crystal & case & theory & remark & result \\
\hline
rocksalt MgO & P interstitial (Pᵢ), 1E20 defects/cc, defect charge +3, free-carrier scattering off & PBEsol (partly with r2SCAN force constants) + T-matrix and Boltzmann transport & the same calculation in r2SCAN missed its lab check on dopants that give free carriers; the defect's scattering is probably a little low & mean inverse phonon lifetime at 2 THz from defect-induced force-constant changes alone 20 ns⁻¹; mean inverse phonon lifetime at 3 THz from defect-induced force-constant changes alone 110 ns⁻¹; mean inverse phonon lifetime at 4 THz from defect-induced force-constant changes alone 250 ns⁻¹; mean inverse phonon lifetime at 6 THz from defect-induced force-constant changes alone 360 ns⁻¹; mean inverse phonon lifetime at 8 THz from defect-induced force-constant changes alone 300 ns⁻¹; mean inverse phonon lifetime at 12 THz from defect-induced force-constant changes alone 350 ns⁻¹ \\
the gas-phase oxidative addition RhCl3 + HCl → RhHCl4 & - & PW6B95-D3(BJ)//ωB97X-D3(BJ) & the same calculation in ωB97M-V missed its lab check on transition metals' reaction enthalpies; a ground state's spin is unsure; a species has a lower, rearranged form & enthalpy change from reactants to products at 298 K 60.5 kJ/mol \\
addition channel of the gas-phase MoO₂I₂ + CH₃OH reaction leading to Mo(OHCH₂O)(OH)I₂ & - & ωB97X-D3(BJ) & - & r_H–C (broken bond, product geometry) 4.40 angstrom; Mayer bond order of the broken H-C bond in the product 0.00; H–O internuclear separation for the product's new bond 0.97 angstrom; H–O Mayer bond order in the product (new bond) 0.93; C–O internuclear separation for the product's new bond 1.39 angstrom; C–O Mayer bond order in the product (new bond) 0.96 \\
Cu(111) with adsorbed Si(CH₃)₃ & - & optB88-vdW//rev-vdW-DF2 & the same calculation in rev-vdW-DF2 missed its lab check & ΔE_form with CH₄, SiH₄ and H₂ gases as the energy reference 0.16 eV \\
clean W(110) & reaction MoOF4 → MoF4* + O* at a full inhibitor layer of acetylacetone (enol) (bound by Hacac → C5H7O2* + ½ H2; 2.7 per nm²), in-plane cell area 1.48 nm² & rev-vdW-DF2//r2SCAN+rVV10 & not checked against measurements; from a constrained structure, not a true saddle; the adsorbed precursor is ionized, so this holds only at about one per cell & barrier height measured from the adsorbed state 1.72 eV \\
bond scission of adsorbed PF₂O that gives PF₂* and O* on rhodium (111) & - & harmonic transition-state theory on rev-vdW-DF2 & this method missed its lab check on barriers & log10(k_1/s⁻¹), forward step, T = 200 °C -2.0; log10(k_1/s⁻¹), forward step, T = 300 °C 0.6; log10(k_1/s⁻¹), forward step, T = 400 °C 2.4; log₁₀(k_−1/s⁻¹), reverse step, per site with θ = 1 for each reacting adsorbate, T = 300 °C 2.6 \\
Mo(321) with adsorbed CHCHCC & - & rev-vdW-DF2 & - & Bader net charge Q_ads -1.99 e; work function change upon adsorption at one adsorbate per 1.11 nm² -0.17 eV; ω_max of the adsorbate (harmonic) 3032 cm-1 \\
reaction Al(hfac)(CH3)* → Al(CH3)* + hfac* on Ru(0001) & hfac: hexafluoroacetylacetonate & harmonic transition-state theory on RPBE//rev-vdW-DF2 & - & log10(k_1/s⁻¹), forward step, T = 200 °C 1.0; log10(k_1/s⁻¹), forward step, T = 300 °C 3.2; log10(k_1/s⁻¹), forward step, T = 400 °C 4.8; log₁₀(k_−1/s⁻¹), reverse step, per site with θ = 1 for each reacting adsorbate, T = 300 °C 9.8 \\
amorphous 4:2:3 indium-gallium-zinc oxide & In atom (with a share of the trapped electrons; neighbours O at 2.09, 2.19, 2.26 and 2.32 Å; nearest metal Ga at 2.65 Å; 1.73 Å from the defect) at an O vacancy (charge 0; the missing O was bonded to 1 In and 2 Ga; nearest metals Ga at 1.5 Å, In at 1.7 Å, Ga at 2.9 Å, In at 3.0 Å and Zn at 3.2 Å) & LAK ΔSCF on r2SCAN geometries & not checked against measurements; a learned potential made the glass & XPS chemical shift ΔE_b of the In 3d level relative to its mean in the defect-free film -0.41 eV \\
amorphous ternary oxide containing indium and gallium in a mole ratio of 1 to 5 & Ga atom (bonded to 4 O; 3.40 Å from the defect) at interstitial H (charge +1; as a hydroxyl; nearest metals Ga at 2.4 Å, Ga at 2.5 Å, In at 2.5 Å, Ga at 2.8 Å and Ga at 2.9 Å) & r2SCAN & not checked against measurements; a learned potential made the glass; without the cell's charged background, about 0.2 eV higher per unit of positive charge; with the core hole its sign may differ & initial-state gallium 1s core-electron binding energy minus its mean value in the film without defects 0.40 eV; initial-state chemical shift of the Ga 1s XPS binding energy from the same atom's defect-free value 0.18 eV \\
amorphous InGaZnO4 & O atom (bonded to 1 In, 1 Ga and 1 Zn; 1.81 Å from the defect) at an O vacancy (charge +2; the missing O was bonded to 2 In, 1 Ga and 1 Zn; nearest metals Ga at 2.1 Å, In at 2.4 Å, Zn at 2.6 Å, In at 2.8 Å and Zn at 3.2 Å) & r2SCAN & such values missed their lab check; a learned potential made the glass; includes a lasting rearrangement of the glass & ¹⁷O NMR quadrupolar coupling parameter C_Q 4.23 MHz; quadrupole asymmetry parameter η 0.79 \\
Mo_Cu in a-Cu₅₀Zr₅₀ & arithmetic mean over sites & PBEsol on r2SCAN geometries & not checked against measurements; a learned potential made the glass & site-substitution energy against elemental bulk Mo and Cu 0.85 eV \\
gas-phase reaction BCl3 + H2S → BCl2(SH) + HCl & - & r2SCAN-D4//PBE0-D3(BJ) & not checked against measurements; the barrier from the reactants' complex may be much higher & ΔH^‡ at 298 K for one step, referenced to isolated reactants 66.9 kJ/mol \\
bare amorphous Al2O3 & surface O atom (bonded to 2 Al, and to Ti of the adsorbate; 0.1 Å above the adsorbate-free surface's top heavy atom; one of 2 alike) beside reacted TiCl4 (split into Cl3Ti (on Al and O) and Cl (on Al)), coverage 0.90 per nm² & r2SCAN on r2SCAN+rVV10 geometries & one small patch, and a learned potential made the glass; other products may be lower & Bader effective charge of oxygen in the ground state -1.48 e; Bader atomic charge q(O) in the core-hole final state, hole charge counted -0.88 e; peak-to-peak variation of the initial-state oxygen 1s shift among like atoms 0.29 eV \\
the aqueous cleavage of the Si-Ge bond of SiH2(OH)-Ge(GeH3)3 (a cluster model of SiGe) by HF2⁻ & 3 further explicit waters, etchant at 1 mol/L, associative path & r2SCAN-D4/SMD//B3LYP-D4 & this method missed its lab check; the change with temperature is unreliable; ωB97M-V's barriers for Ge and SiGe are far above those from measured etch rates & base-10 logarithm of the per-bond Eyring rate in s⁻¹ at 80 °C and an etchant concentration of 1 mol L⁻¹ 4.4 \\
W adsorbed on free-standing single-layer 2H-MoSe₂ & - & HSE06 & the same atoms are lower as another defect; such values missed their lab check & double donor level (2+/+) above E_v -0.30 eV; double donor level (2+/+) below E_c 2.27 eV; CTL (+2/+1) w.r.t. vacuum -6.02 eV; donor level (+/0) above E_v 0.59 eV; donor level (+/0) below E_c 1.39 eV; CTL (+1/0) w.r.t. vacuum -5.13 eV \\
gas-phase reaction MoO2Cl2(NH2Me) → MoO2Cl2 + MeNH2 & - & ωB97M-V//PBE0-D3(BJ) & this method missed its lab check & bond-breaking enthalpy at 298 K 85.1 kJ/mol; Gibbs free energy of reaction at 298 K and 1 bar 35 kJ/mol; Gibbs free energy of reaction at 500 K and 1 bar 1 kJ/mol; Gibbs free energy of reaction at 700 K and 1 bar -33 kJ/mol \\
NH3 adsorbed on dried amorphous SiO2, with strained, exposed Si and 1.4 free OH per nm² & coverage 0.69 per nm², intact & ωB97M-V//r2SCAN+rVV10 & the same calculation in r2SCAN+rVV10 missed its lab check; one small patch, and a learned potential made the glass; the surface is metastable, as it has a lower form & E_slab+ads − E_slab − E_ads,free -1.53 eV \\
clean Al(111) & reaction MoF6 → MoF5* + F* (dissociative adsorption), in-plane supercell area 1.10 nm² & r2SCAN+rVV10 & not checked against measurements & E_ads of the unreacted molecule (negative = bound) -3.64 eV; reaction energy relative to the separated reactants -3.54 eV; ΔE_rxn from the separated reactants to the product, at the most favourable site found -4.24 eV \\
the asymmetric 40.5° grain boundary (5 -14 3)/(-5 -13 6) (Σ23) in CsCl-type RuAl & - & r2SCAN & - & largest interstitial void radius (void center to nearest nucleus) 2.18 angstrom \\
amorphous 5:1:6 indium-gallium-zinc oxide & O atom (bonded to 1 In and 3 Zn at 1.96 to 2.34 Å), undefected host, quenched structure no. 3 & LAK on r2SCAN geometries & such values missed their lab check; a learned potential made the glass & ¹⁷O NMR quadrupolar coupling parameter C_Q -1.92 MHz \\
an isolated pair of neutral I and W atoms & lowest electronic state found, relative to the separate atoms & scalar-relativistic CCSD(T) & not checked against measurements & interaction energy at a separation of 0.6 Å 2296.7 eV; interaction energy at a separation of 0.7 Å 1317.2 eV; interaction energy at a separation of 0.8 Å 781.3 eV; interaction energy at a separation of 0.9 Å 484.6 eV; interaction energy at a separation of 1 Å 311.0 eV; interaction energy at a separation of 1.1 Å 203.1 eV \\
β-Si3N4(0001) with 6.0 NH2 and 6.0 NH per nm² & reaction N-H* + AlEt3 → N-AlEt2* + C2H6 (first ligand exchange), 1.50 nm² cell & rev-vdW-DF2//r2SCAN+rVV10 & not checked against measurements & E_ads of the unreacted molecule (negative = bound) -1.42 eV; reaction energy from separated reactants to separated products -1.32 eV; reaction energy at the most stable site found, from separated reactants to separated products -1.81 eV; E(adsorbed products) − E(separated reactants), before desorption -1.56 eV; product desorption energy 0.25 eV \\
the gas-phase dissociative electron attachment e⁻ + SeOCl2 → SeOCl + Cl⁻ & - & r2SCAN-D4//ωB97X-D3(BJ) & not checked against measurements & thermochemical threshold at 0 K -1.30 eV \\
amorphous HfO2 with 6.7 OH per nm² & reaction O-H* + Hf(NMe2)4 → O-Hf(NMe2)3* + HNMe2 (Hf(NMe2)4 = tetrakis(dimethylamido)hafnium) at a full inhibitor layer of pyrrole (bound by pyrrole + OH* → C4H4N* + H2O; 3.3 per nm²), 1.19 nm² cell, gas at 10 Pa & transition-state theory on rev-vdW-DF2//r2SCAN+rVV10 & not checked against measurements; an unconfirmed saddle; one patch of a glass that a learned potential made; with estimated vibrations & log10 of the net rate per site in s⁻¹ at 150 °C, ignoring competing reactions -11.4; log10 of the net rate per site in s⁻¹ at 250 °C, ignoring competing reactions -10.6; log10 of the net rate per site in s⁻¹ at 350 °C, ignoring competing reactions -10.1 \\
dimerized Si(100)-(2×1) slab with one Si–NH₂ and one Si–H bond per dimer (all Si–NH₂ on the same side of the row) & band of the symmetric N-H stretch of NH2 bonded to Hf and Si (one mode per cell) at the reacting site after the step N-H* + HfCl4 → N-HfCl3* + HCl, 1.2 nm² per periodic cell & r2SCAN+rVV10 & the product may have lower forms & harmonic vibrational wavenumber ν̃ 3404 cm-1; Morse estimate of the anharmonic vibrational wave number 3245 cm-1; harmonic frequency with H replaced by D 2461 cm-1 \\
gas-phase dissociative electron attachment e⁻ + Si(NMe2)(OMe) → Si(OMe) + NMe2⁻ & - & B2GP-PLYP-D3(BJ)//ωB97X-D3(BJ) & not checked against measurements & thermochemical threshold at 0 K 3.49 eV \\
wz-AlN with a cation-site Gd concentration of 8.33% & (0001) film, -1% biaxial strain, one Al₄₄Gd₄N₄₈ SQS, lowest-barrier unconstrained switching path found, 48 f.u. & PBEsol & not checked against measurements & ΔE_sw (switching barrier) 72.3 meV per formula unit \\
amorphous 1:2:1 indium-gallium-zinc oxide & Ga atom (bonded to 4 O; 3.62 Å from the defect) at an O vacancy (charge 0; the missing O was bonded to 1 In, 1 Ga and 1 Zn; nearest metals Ga at 1.6 Å, Zn at 1.8 Å, In at 2.0 Å, Zn at 3.4 Å and Ga at 3.5 Å) & r2SCAN & such values missed their lab check; a learned potential made the glass & ⁷¹Ga quadrupole coupling C_Q (eQV_zz/h) 19.2 MHz; quadrupole asymmetry parameter η 0.47 \\
the gas-phase ion-pair formation e⁻ + NH2Br → NH2⁺ + Br⁻ + e⁻ & - & PBE0-D3(BJ)//ωB97X-D3(BJ) & not checked against measurements & thermochemical threshold at 0 K 9.97 eV \\
clean AlN(000-1)-2×2 with Al adatoms & reaction H2(g) → H* + H* (dissociative adsorption; H goes to the Al adatom and H to the N rest atom) at an adatom and the nearest rest atom (bare Al and bare N), 1.00 nm² cell & r2SCAN+rVV10 & not checked against measurements & E_ads of the unreacted molecule (negative = bound) -0.20 eV; reaction energy relative to the separated reactants -2.57 eV \\
amorphous 2:1:2 indium-gallium-zinc oxide & O atom (bonded to 3 In and 1 Zn at 2.11 to 2.22 Å), undefected host, quenched structure no. 3 & r2SCAN & such values missed their lab check; a learned potential made the glass & ¹⁷O NMR quadrupolar coupling parameter C_Q 3.32 MHz; quadrupole asymmetry parameter η 0.20 \\